Sr8RuMn3O16 [I4/mmm, No. 139] was studied in PBE+U, where its cell volume per atom equals 13.8 A^3/atom.
InAl3O6 [Pm] was studied in GGA-PBE, where its electron effective mass equals 0.54 m0.